First-principles data

Q: What does DFT (r2SCAN) give for SnHgLa4Ag2 (space group Pmmm, No. 47)?
A: The density of states within about 0.4 eV of the Fermi level is 0.907 states/eV per atom.

Task: estimate the HISS result for a neutral H interstitial in BaOsCoO6 (space group P312) (27-atom cell).
Answer: calculated widest gap near the Fermi level 1.892 eV, calculated gap between filled and empty levels 1.892 eV, net spin moment of the cell 4 μB and largest spin moment on one atom 1.043 μB

Task: estimate the DFT (r2SCAN) result for AuK5O2Te (space group P4/mmm, No. 123).
Answer: bulk modulus 25 GPa

Task: estimate the hybrid DFT (HSE06) result for the (001) surface plane of RuV3 (space group Cmcm, No. 63) (10.4 Å thick film).
Answer: calculated band gap 0.00 eV